Calculated properties

The ligand transfer F* + AlCl2(CH3) → Cl* + AlFCl(CH3), which hands Cl to a top Mg atom (originally bonded to 5 F) on MgF2(110) slab (1.58 nm² surface cell) was studied in rev-vdW-DF2//r²SCAN+rVV10 (remark: not checked against measurements; the ligand ends on another atom), where its ΔE_rxn (separated reactants → separated products) equals 0.16 eV.

Ge diffusion along the Σ5 (210)[001] symmetric tilt grain boundary in fcc Ir was studied in DFT (PBEsol) (remark: the same calculation in r2SCAN missed its lab check), where its activation enthalpy of diffusion in the [001] direction, including any defect formation enthalpy equals 2.46 eV, its activation enthalpy of diffusion in the [1-20] direction, including any defect formation enthalpy equals 3.36 eV, its minimum activation energy over directions, referenced to bulk diffusion equals -1.42 eV and its segregation-corrected activation energy difference, Q_gb + E_seg − Q_bulk (easiest direction) equals -2.68 eV.

Ni diffusion via vacancies in hexagonal V2AlC (P6_3/mmc, hexagonal) (substitutional on the Al site, paired with V_Al) was studied in RPBE on r²SCAN geometries (remark: the same calculation in r2SCAN missed its lab check; diffusion in real samples may be far faster), where its E_a for diffusion, equilibrium c_v, vs. bulk Al equals 3.56 eV.

Within r2SCAN meta-GGA, an O atom (bonded to 2 In and 1 Ga; 2.85 Å from the defect) at an O vacancy holding one H (charge -1; as H on metal; the missing O was bonded to 2 In and 1 Ga; nearest metals In at 1.9 Å, In at 1.9 Å, Ga at 1.9 Å, In at 3.3 Å and Ga at 3.5 Å) in a-In-Ga-O (cation ratio In:Ga = 1:2) (remark: not checked against measurements; a learned potential made the glass; metals trap two of the electrons, and in HSE06 such forms are almost never as stable as charge +1; without the cell's charged background, about 0.2 eV higher per unit of positive charge; with the core hole its sign may differ) is found to have an O 1s binding energy shift without final-state effects, relative to the O average in the defect-free film of -0.48 eV and an initial-state chemical shift of the O 1s XPS binding energy from the same atom's defect-free value of 0.05 eV.

Within RPBE on r²SCAN+rVV10 geometries, a ferroelectric o-phase (Pca21) Hf0.5Zr0.5O2 (001) layer between two grounded N-terminated TiN (111) contacts (8 cation planes thick, ordered alloy, rock-salt TiN strained to fit the film, abrupt single-domain model, polarization counted from cubic fluorite, with 1 O added for each outermost cation at its top interface, polarized toward the top interface) (remark: not checked against measurements; an electrode reconstructed) is found to have an out-of-plane electric field in the film (negative when opposite to the polarization) of 1.0 MV/cm.

Ta on Hf's site near the interface of amorphous HfO2 on amorphous SiO2 (0.1 Å into the amorphous HfO2 from interface 2, at a site bonded to 7 O) was studied in TASK (remark: one site in one model; the glass itself may hold the carrier; includes a wider rearrangement of the stack; not converged with the cell's size; the same calculation in HSE06 missed its lab check), where its -3/-4 CTL referenced to the VBM of amorphous HfO2 equals 5.07 eV.

Within r2SCAN meta-GGA, Ar diffusing interstitially in orthorhombic TiSi2 (Cmcm, orthorhombic) (the diffusing argon pushes a host silicon atom off its site and takes its place along the way) (remark: not checked against measurements; the lowest interstitial has a host atom off its site, which may take a high barrier to reach; the small cell strains the interstitial, raising its energy; the small cell strains the saddle, raising its energy; one hop wasn't confirmed by a DFT saddle, so a barrier may be higher; a lower path may have been missed; reaching this path from the most stable site may cost more) is found to have an E_m (3D diffusion, without ZPE) of 2.07 eV and an E_m (3D diffusion, with ZPE) of 2.07 eV.

the surface reaction CH2C(CH)CH2_ads → CH2C(CH)CH_ads + H_ads on RuAl(110), Al/Ru termination was studied in r²SCAN+rVV10//rev-vdW-DF2 (remark: not checked against measurements; the slab's lower magnetic state isn't used), where its reaction energy at infinite separation of the adsorbed species equals -0.03 eV.

Within r2SCAN meta-GGA, an O atom (bonded to 3 Ga; 2.65 Å from the defect) at an O vacancy (charge 0; the missing O was bonded to 3 Ga; nearest metals Ga at 1.4 Å, Ga at 1.6 Å, Ga at 2.0 Å, Ga at 2.8 Å and Zn at 3.1 Å) in amorphous Ga-Zn oxide (Ga:Zn = 5:1) (remark: such values missed their lab check; a learned potential made the glass) is found to have a ¹⁷O quadrupolar coupling constant C_Q of 5.68 MHz and a η (EFG) of 0.25.

The band of the antisymmetric Si-C stretch of CH3 bonded to Si (mixed with the rock of CH3 bonded to Si; one mode per cell) at the reacting site after the step O-H* + SiMe2(NMe2)2 → O-SiMe2(NMe2)* + HNMe2 on hydroxylated α-Al2O3(0001), with 15.3 bridging OH per nm² (1.4 nm² cell) was studied in rev-vdW-DF2 (remark: the product may have lower forms), where its mean bond length ⟨r⟩ of the stretching bonds equals 1.885 Å.

NH2 adsorbed on Ru(10-15) precovered with 1.8 (Cp) per nm² (1.69 nm² cell) was studied in optB88-vdW//rev-vdW-DF2 (remark: the same calculation in rev-vdW-DF2 missed its lab check on clean surfaces; the clean surface's cell may differ in width), where its change in adsorption energy relative to the clean surface (positive = weaker binding) equals 0.17 eV.

Within rev-vdW-DF2, bilayer α-In2Se3-type In2S3 with neither fourfold side at the interface, sliding from AbBcA BaCcB to AbBcA CbAaC stacking (anion sites in capitals, lowest plane first, at a biaxial strain of +4%) (remark: not checked against measurements; this method probably binds layers somewhat too strongly; a change to the β form may be easier than sliding) is found to have a sliding energy barrier of 30.73 meV per unit cell and a sliding energy barrier per unit area of 2.168 meV/Å^2.

The reaction H(g) → H(surface) on reconstructed, initially clean β-Si3N4(0001) surface with 9.3 adsorbed H atoms per nm² (1.50 nm² surface cell) was studied in HSE06//r²SCAN+rVV10 (remark: not checked against measurements; a rebuilt layer, which a real surface needn't reach; its edge-sharing tetrahedra may be unusually reactive), where its mean reaction energy between zero coverage and this coverage equals -3.53 eV.

Within HISS, interstitial hydrogen in amorphous indium tin zinc oxide (In:Sn:Zn = 4:1:1) (model 3 (150 atoms/cell)) (remark: a learned potential made the glass; not checked against measurements) is found to have an energy below the CB edge at which the formation energies of the most stable +1 site and the most stable -1 site cross (hydride only for charge -1) of -1.10 eV and an energy of the conduction band minimum relative to the (+1/-1) transition level, between each charge state's most favourable site of -0.88 eV.

the vapor-phase reaction of the amidinate Rh(Me-amd)(CO)2 with HBr yielding RhH(Me-amd)Br(CO)2 (Me-amd: N,N'-dimethylacetamidinate) was studied in ωB97X-D3(BJ), where its activation entropy at 298 K and 1 bar relative to the separated reactants on the singlet surface equals -151.9 J/(mol K) and its zero-point vibrational energy contribution to the enthalpy of activation from separated reactants along the singlet path equals 2.7 kJ/mol.

Within PBE0-D3(BJ)//ωB97X-D3(BJ), the prereaction complex for gas-phase formation of Ta(NH2)3Cl2 and CH4 from Ta(CH3)(NH2)2Cl2 and NH3 by protonolysis (in the singlet electronic state) (remark: not checked against measurements) is found to have an enthalpy relative to the separated reactants at 298 K of -81.4 kJ/mol.

Within HSE06+D3(BJ), an O vacancy with added N near the interface of amorphous Al2O3 on SnO(001) (distance from interface 1 into the amorphous Al2O3: 1.1 Å) (remark: one site in one model) is found to have an integrated spin density in charge state -1 of 0.00 Bohr magnetons, a closest-neighbor bond length of the N atom, to Al, charge state -1 of 1.791 Å and a partial charge of the nitrogen atom from intrinsic atomic orbitals, charge state -1 of -1.13 e.

Within r2SCAN meta-GGA, F-43m 3C-SiC with Se impurities filling 6.25% of the C sites (N_Se = 3.0×10²¹ cm⁻³) (periodically doped with neutral impurities, r2SCAN cell parameters from before doping, excluding SOC) (remark: not checked against measurements) is found to have a ΔE_VBM (doped minus undoped, host cores aligned) of -0.146 eV, a spectral weight retained by the valence band edge of 97 %, a Se character of the VBM of 8.0 %, a CBM shift upon doping, with host-core alignment of -0.329 eV, a Bloch spectral weight of the CB edge of 98 % and a selenium character of the conduction band edge of 4.4 %.

the reaction Hf(CH3O)(MeCp)(CH3)* → Hf(MeCp)(CH3)* + CH3O* on Hf/N-terminated HfN(100) was studied in harmonic transition-state theory on RPBE//rev-vdW-DF2, where its log10 of the forward rate constant in s⁻¹ at 200 °C equals 1.3, its log10 of the forward rate constant in s⁻¹ at 300 °C equals 3.3, its log10 of the forward rate constant in s⁻¹ at 400 °C equals 4.7 and its log10(k_rev/s⁻¹) at 300 °C, per site at unit coverages equals 2.8.

Mg on In's site next to a vacancy of P in zinc-blende InP (F-43m) (charge +1, spin 1/2, about C3v symmetry, nucleus: Mg with 3 P at 2.46 Å, part of the defect, 4.65 Å from the atom with the most spin) was studied in DD-PBE0 on HSE06 geometries (remark: this charge is never the stable one), where its ²⁵Mg nuclear quadrupole coupling constant equals 23.6 MHz and its Voronoi spin population of the atom equals 0.051 electrons.

Within DD-r²SCAN, the P_Ge–V_Ge pair in Ge-I (lowest formation energy configuration for each q) is found to have a lowest principal value of the force dipole tensor at defect charge q = 0 (positive when it dilates the crystal) of -19.6 eV, an intermediate principal elastic dipole component, charge 0 (sign convention: positive = expansive) of -8.8 eV and a P_1 in the 0 charge state (elastic dipole principal values ordered P_1 ≥ P_2 ≥ P_3, positive for dilatation of the crystal) of 1.3 eV.

interstitial hydrogen near the Si3N4/Si(111) heterointerface (0.6 Å inside a-Si3N4 from interface 1, coordinated by 1 N (q = +1) or 1 Si (q = -1)) was studied in r2SCAN meta-GGA (remark: one site in one model; shallow levels aren't counted; its depth differs with its charge), where its single stable charge state over the full range of E_F in the Si gap equals 1 e.

The point defect In_C in cubic C (Fd-3m, cubic) (charge 0, spin 1/2, about C3v symmetry, nucleus: C with 4 C at 1.49 to 1.56 Å, 1.49 Å from the atom with the most spin, mean of 3 alike) was studied in r²SCAN on HSE06 geometries, where its Voronoi spin population of the atom equals 0.005 electrons.

The reaction Si-Si + H2 → Si-H + H-Si of one molecule with one Si-Si bond in a-SiO_x with x = 1.5 (simulation cell: Si44O66) (for the bond with the lowest-energy transition state found) was studied in rev-vdW-DF2 on r²SCAN+rVV10 geometries (remark: barely checked against measurements; the glass is a bond-switching model; probably about 0.2 eV too low, to judge by coupled cluster on molecules), where its reaction barrier measured from the molecule's most stable state beside the bond equals 1.41 eV.

The point defect Cr_Ti in anatase TiO2 (charge 0, spin 1, about C2v symmetry, nucleus: Cr with 6 O at 1.77 to 2.06 Å, part of the defect and with the most spin) was studied in HSE06 hybrid DFT, where its Voronoi spin population of the atom equals 2.003 electrons, its PAW-sphere s spin population of the atom equals 0.017 electrons, its p-orbital spin population in the atom's PAW sphere equals 0.021 electrons and its d contribution to the site's PAW-sphere spin magnetisation equals 1.989 electrons.

a 6-atom Co cluster on Si(111), with one CH3 on each top Si atom (lowest heaped or upright form) was studied in r²SCAN+rVV10 (remark: may include a change of the surface itself; an atom lies within the surface; the lowest form lies wholly beneath the top layer), where its shortest bond length to surface Si equals 2.24 Å, its total Hirshfeld spin moment of the cluster equals 2.7 Bohr magnetons and its E_adh, frozen free-cluster reference (positive = bound) equals 16.18 eV.

Within r²SCAN+rVV10//rev-vdW-DF2, additional I adatom on Al/Rh-terminated RhAl(110) already covered with 4.9 I per nm² (surface cell area 1.01 nm²) (remark: the same calculation in rev-vdW-DF2 missed its lab check on clean surfaces) is found to have an adsorption energy ΔE_ads (exothermic negative) of -2.20 eV and a change in adsorption energy relative to the clean surface (positive = weaker binding) of 1.08 eV.

Within r²SCAN-D4//ωB97X-D3(BJ), the gas-phase oxidative addition of H2 to RhH(PF3)3 to form RhH3(PF3)3 (remark: the same calculation in ωB97M-V missed its lab check on transition metals' reaction enthalpies) is found to have a ΔH_rxn at 298 K of -60.6 kJ/mol.

The reaction Si-O + NH3 → Si-NH2 + H-O of one molecule with one Si-O bond in TiSi2O6 with an amorphous structure (single site picked for low TS energy, d(Si–O) = 1.66 Å, attacked Si coordination 4 O, leaving O coordination 1 Si + 1 Ti, ∠Si–O–Ti = 142°) was studied in rev-vdW-DF2 on r²SCAN+rVV10 geometries (remark: barely checked against measurements; a learned potential made the glass; other bonds change too; probably about 0.2 eV too low, to judge by coupled cluster on molecules; the search is unsure in glasses with a metal; the highest of 2 saddles; next to no barrier is left with zero-point energy), where its reaction barrier measured from the molecule's most stable state beside the bond equals 0.04 eV.

Within r²SCAN+rVV10, an N atom (bonded to O of the surface) of reacted NF3 (split into NO (with O from the slab, with no bond to the surface) and 3 × F (on Ga)) on bare β-Ga2O3 (010) surface (surface coverage 0.73 nm⁻²) (remark: the surface is metastable, as it has a lower form; other products may be lower) is found to have a N–O bond length to the surface of 1.12 Å and a height above the topmost non-hydrogen atom of the adsorbate-free surface of 1.3 Å.

Within B3LYP-D4/C-PCM, the cleavage of the Si–N bond of the silicon nitride cluster model Si(NH2)2(OH)-NHSiH3 by HF in aqueous solution (plus 2 explicit H2O, etchant conc. 1 M, proceeding associatively) (remark: this method missed its lab check; probably overstates the barrier, as another protonated group would leave first; a deeper minimum may come first, from which it would be higher; ωB97M-V's Si-N barriers are far below those from measured etch rates) is found to have a Gibbs energy change at 25 °C on going from the structure at the foot of the ωB97M-V barrier to the one at its top of 44.6 kJ/mol.

A Zn atom (bonded to 5 O; to 4 O without the defect; 2.76 Å from the defect) at interstitial H (charge +1; as a hydroxyl; nearest metals Zn at 2.4 Å, In at 2.6 Å, Zn at 2.8 Å, Ga at 3.2 Å and Ga at 3.4 Å) in amorphous 3:2:1 indium-gallium-zinc oxide was studied in r2SCAN meta-GGA (remark: such values missed their lab check; a learned potential made the glass; the sign means little, as η is near 1), where its ⁶⁷Zn C_Q equals 18.5 MHz and its η (EFG) equals 0.98.